compound  system  method  remark  result
a-InGaZnO (In:Ga:Zn = 1:3:2) with one O atom replaced by Cl  first shell of the O site before the defect is introduced: Ga at 1.85 Å, In at 2.09 and 2.09 Å  DD-PBE0  a learned potential made the glass; not checked against measurements; one site in one model  energy change on filling the oxygen vacancy from ½Cl2 (charge 0 before and +1 after, Fermi level at the conduction band edge, negative if favourable) -0.50 eV
Cl on O's site in amorphous Ga-Zn oxide (Ga:Zn = 5:1)  at an O site originally bonded to Ga at 1.79 Å, Ga at 1.88 Å, Ga at 1.91 Å  r²SCAN  a learned potential made the glass; not checked against measurements; one site in one model  energy change on filling the oxygen vacancy from ½Cl2 (charge 0 before and +1 after, Fermi level at the conduction band edge, negative if favourable) -0.26 eV
Cl on O's site in amorphous InGaZnO4  at an O site originally bonded to Ga at 1.86 Å, Zn at 1.97 Å, In at 2.21 Å  HSE06 (relaxed in HSE06)  a learned potential made the glass; not checked against measurements; one site in one model; includes a lasting rearrangement of the glass  energy change on filling the oxygen vacancy from ½Cl2 (charge 0 before and +1 after, Fermi level at the conduction band edge, negative if favourable) -1.87 eV; energy change on filling the oxygen vacancy from ½Cl2 (charge +2 before and +1 after, Fermi level at the conduction band edge, negative if favourable) -2.09 eV
O-site Cl dopant in a-Ga2O3  3-fold O site, pre-defect bonds to Ga of 1.81/1.89/1.90 Å  HSE06 (relaxed in HSE06)  a learned potential made the glass; not checked against measurements; one site in one model; includes a lasting rearrangement of the glass  energy change on filling the oxygen vacancy from ½Cl2 (charge 0 before and +1 after, Fermi level at the conduction band edge, negative if favourable) -0.32 eV
a-InGaZnO (In:Ga:Zn = 2:1:2) with one O atom replaced by Cl  O site, original bond lengths 1.82 Å (Ga) and 2.17, 2.27, 2.31 Å (In)  HSE  a learned potential made the glass; not checked against measurements; one site in one model  energy change on filling the oxygen vacancy from ½Cl2 (charge 0 before and +1 after, Fermi level at the conduction band edge, negative if favourable) -1.47 eV; energy change on filling the oxygen vacancy from ½Cl2 (charge +2 before and +1 after, Fermi level at the conduction band edge, negative if favourable) -1.48 eV
Cl on O's site in amorphous Ga-Zn oxide (Ga:Zn = 1:2)  mean over sites  DD-PBE0  a learned potential made the glass; not checked against measurements  energy change on filling the oxygen vacancy from ½Cl2 (charge 0 before and +1 after, Fermi level at the conduction band edge, negative if favourable) -1.25 eV; energy change on filling the oxygen vacancy from ½Cl2 (charge +2 before and +1 after, Fermi level at the conduction band edge, negative if favourable) -3.15 eV